First-principles data

AlRh (space group Pm-3m), vacancy-mediated rhenium diffusion, substitutional on the Al site, paired with an Al vacancy, chemical potentials limited by the elemental phases or spontaneous vacancy formation, competing compounds neglected; r²SCAN (remark: this method missed its lab check; diffusion in real samples may be far faster); activation energy for diffusion including vacancy formation in the rhodium-rich limit: 3.41 eV; activation energy for diffusion including vacancy formation in the aluminum-rich limit: 5.19 eV
anatase TiO2(001) hydroxylated to 4.7 terminal OH groups/nm², N atom (bonded to 2 C and Hf, and to Ti of the surface) of intact adsorbed HfCp(NMe2)3, adsorbate coverage of 0.78 per nm²; r2SCAN+rVV10 (remark: the real surface's full reconstruction is left out; at best metastable, as a reacted form is lower); length of the N–C bond: 1.48 Å; length of the N–Hf bond: 2.21 Å; N(adsorbate)-Ti(surface) bond distance: 2.24 Å; z − z(top heavy atom of the adsorbate-free surface): 0.7 Å
W monomer on Ir(110); GGA-PBEsol; shortest distance to an Ir atom at the most stable adsorption site: 2.47 Å; height above the topmost atom of the clean surface at the most stable adsorption site: 1.22 Å; Bader charge q in the most favorable site: 0.85 e; magnitude of the adatom's Hirshfeld magnetic moment (spin only) at the lowest-energy site: 0.00 Bohr magnetons
bare GaN(10-10), recoil ejection of Ga from the surface, kick 25° from the outward normal at a random open azimuth to the Ga atom, which has 3 Ga-N bonds to the surface and lies 0.26 Å below the highest atom, 0.99 nm² cell at 0 K, one trajectory after a recoil of 10.73 eV; r2SCAN molecular dynamics; strongest attractive force pulling the gallium atom back towards the surface: 4.07 eV/Å; height gained by the gallium atom at the force maximum: 0.72 Å; polar emission angle as the Ga comes clear of the surface: 33 deg; surface-parallel component of the Ga kinetic energy at escape: 0.50 eV; total kinetic energy of the slab atoms at the moment the Ga comes clear: 0.56 eV; largest substrate-atom displacement u_max at the instant the emitted Ga gets clear: 0.57 Å
ZnF2 (110) surface, ligand transfer F* + HCOOH → HCOO* + HF, which hands HCOO to a top Zn atom (originally bonded to 5 F), lateral cell area of 1.65 nm²; RPBE//r2SCAN+rVV10 (remark: not checked against measurements; the product has a lower form); reaction energy from the separated reactants to the separated products: 0.26 eV; desorption energy of the volatile product: 0.20 eV
amorphous indium-gallium oxide (3:1 In:Ga), In atom (bonded to 5 O; to 6 O without the defect; 3.83 Å from the defect) at interstitial H (charge +1; as a hydroxyl; nearest metals Ga at 2.2 Å, In at 2.6 Å, In at 3.0 Å, Ga at 3.1 Å and In at 3.2 Å); r²SCAN (remark: not checked against measurements; a learned potential made the glass; without the cell's charged background, about 0.2 eV higher per unit of positive charge; with the core hole its sign may differ); ΔEB(In 1s, initial state) with respect to the pristine-film In average: 0.44 eV; change in the atom's initial-state In 1s binding energy on introducing the defect: 0.41 eV
Mg-Hf co-doped wurtzite Al0.75Sc0.25N with 2.08% Mg and 2.08% Hf on the cation sites, zero external stress, single Al34Sc12HfMgN48 SQS cell, lowest-lying free (unconstrained) switching path found, 48-f.u. cell; r²SCAN (remark: not checked against measurements); transition-state energy for polarization switching, relative to the initial polar state: 67.9 meV per formula unit
a-In–Ga–Zn–O with cation ratio In:Ga:Zn = 3:2:1, In atom (bonded to 5 O; 3.92 Å from the defect) at interstitial H (charge -1; as a hydroxyl; nearest metals In at 2.6 Å, Zn at 2.6 Å, In at 2.7 Å, Ga at 2.8 Å and Ga at 3.0 Å); HSE06 on r2SCAN geometries (remark: such values missed their lab check, which had only other elements; a learned potential made the glass; it may ionize in a larger cell; metals trap two of the electrons, and in HSE06 such forms are almost never as stable as charge +1); C_Q (e²qQ/h) of ¹¹⁵In: -308 MHz
reaction Ru(cymene)(chd)* → Ru(cyclo[C(CH(CH3)2)CHCHC(CH2)CHCH])(chd)* + H* on Ru(0001) precovered with 7.5 O per nm², 1.59 nm² cell, chd: 1,3-cyclohexadiene, cymene: p-cymene; RPBE//rev-vdW-DF2 (remark: includes a transfer of charge that depends on the cell, and is probably overstated); forward activation barrier from the adsorbed reactant: 1.45 eV
InGaZnO4 in a low-density amorphous state at 5.24 g/cm³, In atom (bonded to 4 O; 3.83 Å from the defect) at an O vacancy with one H 2.8 Å away (charge -1; as H on metal; the missing O was bonded to 2 Ga and 2 Zn; the metals nearest to the vacant site are Ga at 1.5 Å, Ga at 1.6 Å, Zn at 2.5 Å, Zn at 2.8 Å and Ga at 3.6 Å); r²SCAN (remark: such values missed their lab check, which had only other elements; a learned potential made the glass; metals trap two of the electrons, and in HSE06 such forms are almost never as stable as charge +1); C_Q (e²qQ/h) of ¹¹⁵In: -443 MHz; asymmetry parameter of the nuclear quadrupole interaction: 0.65
bare W(110), C atom (in C4H10O2P; bonded to 3 H and C) of reacted BuPO3H2 (split into C4H10O2P (on W) and OH (on W)), coverage 0.67 per nm²; RPBE ΔSCF on r2SCAN+rVV10 geometries (remark: its lab check passed, but had no case like this; other products may be lower); C 1s binding energy (referenced to the Fermi level, calibrated to one measured line): 284.67 eV
the aqueous cleavage of the Al-P bond of AlCl2(H2O)-PH2 (a cluster model of AlP) by acid hydrolysis with H3O⁺, 3 further explicit waters, etchant at 1 mol/L, hydrolysis; r2SCAN-D4/SMD//B3LYP-D4 (remark: this method missed its lab check; the change with temperature is unreliable; the metal has fewer neighbors than in many solids, so may react far more easily than its film; the metal may hold too few waters; ωB97M-V's barriers on metals are below measured ones); lg(k/s⁻¹) per bond from Eyring theory at 80 °C and c(etchant) = 1 mol/L: 7.5; lg(k/s⁻¹) per bond from Eyring theory at 160 °C and c(etchant) = 1 mol/L: 6.5
N on Te's site beside N on Te's site in the same plane in free-standing monolayer 2H-MoTe2; rev-vdW-DF2 (remark: such values missed their lab check); transition level ε(0/+1) measured from the VBM: -0.20 eV; transition level ε(0/+1) measured down from the CBM: 1.31 eV; absolute (+1/0) transition level (vacuum level = 0): -5.28 eV; transition level ε(−1/0) measured from the VBM: 0.77 eV; transition level ε(−1/0) measured down from the CBM: 0.34 eV; absolute (0/-1) transition level (vacuum level = 0): -4.31 eV
H_i near the a-Al2O3/1L-MoS2 interface, depth of 2.4 Å in amorphous Al2O3 from interface 1, 1 O neighbor(s) in charge state +1, 1 H neighbor(s) in charge state -1; TASK (remark: one site in one model; shallow levels aren't counted; its depth differs with its charge); stable charge state across the band gap of monolayer MoS2: 1 e
wurtzite ZnO(10-10) fluorinated to 11.9 F/nm², surface O atom (bonded to Zn, and to Mo of the adsorbate; 0.9 Å above the adsorbate-free surface's top heavy atom) beside intact adsorbed MoF6, adsorbate coverage of 0.75 per nm²; PBEsol ΔSCF on r2SCAN+rVV10 geometries (remark: its lab check passed, but had no case like this; the surface is metastable, as it has a lower form; partly dissociated, with a bond stretched by over 18%; at best metastable, as a reacted form is lower; a bond of the surface opens; less sure, as electrons probably drifted into a level that the hole pulls down); O 1s binding energy (referenced to the vacuum level of the adsorbate-free surface, calibrated to one measured line): 538.40 eV; O 1s core-level shift with respect to the substrate line: 1.21 eV
baddeleyite-type HfO2, pair made of hafnium-site niobium and fluorine in an interstitial position (Nb_Hf–F_i), charge -1, spin 1/2, about C1 symmetry, nucleus: O with 2 Hf at 2.04 to 2.05 Å and 1 Nb at 2.09 Å, 2.09 Å from the atom with the most spin; HSE (remark: the sign means little, as η is near 1); electric quadrupole interaction constant eQV_zz/h of O-17: 1.51 MHz; nuclear quadrupole coupling asymmetry η: 0.98
N at a regular Si–Si bond near the interface of SiO2 on Si0.5Ge0.5(001) held at the Si lattice constant by strain, depth in Si0.5Ge0.5 = 1.6 Å, relative to interface 1; TASK (remark: one site in one model; a metastable level in HSE06; the defect moves or rebonds away from this site; its rebonding leaves an atom further out short of a bond; the same calculation in HSE06 missed its lab check); trap energy ET − EV for the +1/0 transition, with respect to the Si0.5Ge0.5 valence band: 0.32 eV
bare Pd(111) surface, ordered monolayer of the carboxylic acid C11H5F17O2 (R-COOH → RCOO* + ½ H2, R = 1H,1H,2H,2H-perfluorodecyl), molecules packed at 3.81 per nm², 1 to a cell; rev-vdW-DF2 (remark: this kind of calculation missed its lab check; r2SCAN+rVV10's magnetism here may be an artefact; such tilts were far too large); tail tilt angle θ from the surface normal: 30 deg
aqueous conversion of [VO(C6H5O2)2(H2O)2]⁺ (distorted octahedral, singlet, ligand bound by 2 phenolic O and 1 phenolic OH, protonated at coordinated phenolic O and phenolic O) to [VO(C6H5O2)2(H2O)3]⁺ (octahedral, singlet, ligand bound by 2 phenolic O, protonated at phenolic O ×2), balanced by liquid water; ligand, in any protonation state: catecholate; LC-ωPBE-D3(BJ)/SMD//B3LYP-D4 with no outer waters (remark: not checked against measurements); standard Gibbs energy difference (products − reactants) at 25 °C: 29.9 kJ mol⁻¹
amorphous In-Ga-Zn oxide (In:Ga:Zn = 1:4:1), Ga atom (bonded to 4 O; 3.72 Å from the defect) at an O vacancy holding one H (charge -1; as H on metal; the missing O was bonded to 1 In and 2 Ga; nearest metals In at 1.8 Å, Ga at 1.8 Å, Ga at 2.4 Å, Ga at 3.2 Å and Ga at 3.3 Å); r²SCAN (remark: such values missed their lab check; a learned potential made the glass; metals trap two of the electrons, and in HSE06 such forms are almost never as stable as charge +1); C_Q(⁷¹Ga): 18.0 MHz; asymmetry parameter of the nuclear quadrupole interaction: 0.78
3C-CSi (space group F-43m), pair made of silicon-site phosphorus and a silicon monovacancy (P_Si–V_Si), 3C polytype, charge 0, spin 3/2, about Cs symmetry, nucleus: C with 3 Si at 1.83 to 1.84 Å, 3.38 Å from the atom with the most spin, mean of 2 alike; r2SCAN on HSE06 geometries; net unpaired spin inside the atomic Voronoi polyhedron: 0.656 electrons
bare Al(111), ordered monolayer of the phosphonic acid C12H27O3P (R-PO(OH)2 → RPO3H* + ½ H2, R = dodecyl), 4.84 molecules per nm², 1 per cell; BEEF-vdW on rev-vdW-DF2 geometries (remark: not checked against measurements; a thicker slab binds a little more weakly); reaction energy per molecule relative to the uncoated surface and gas-phase molecules (negative = favorable): -2.72 eV
short-circuited WN(0001)/Hf0.5Zr0.5O2(001)/WN(0001) capacitor with a polar Pca2_1 film and W-terminated electrodes, monodomain ordered-alloy ferroelectric 8 cation layers thick, NiAs-type WN constrained to its in-plane lattice, abrupt interfaces, polarization with respect to Fm-3m fluorite; LDA on r2SCAN+rVV10 geometries (remark: the same calculation in r2SCAN+rVV10 missed its lab check; the electrode is strained by up to 7.2%; sensitive to spin; includes any change in the interface's bonding); n-type SBH difference between polarization states (away from minus toward the electrode): -0.15 eV
hafnon (HfO4Si), pair made of silicon-site phosphorus and a hafnium monovacancy (P_Si–V_Hf), most stable configuration of each charge state; HSE (remark: not checked against measurements); P_min (q = -3, EF at VBM), lowest principal value of the elastic dipole tensor Pij (P > 0 for expansion): 10.0 eV; intermediate principal component of the defect elastic dipole in charge state -3, Fermi energy at the valence-band maximum, positive for a defect that expands the host: 14.4 eV; elastic dipole tensor, max. principal value (q = -3, EF at VBM, > 0 for expansion): 14.5 eV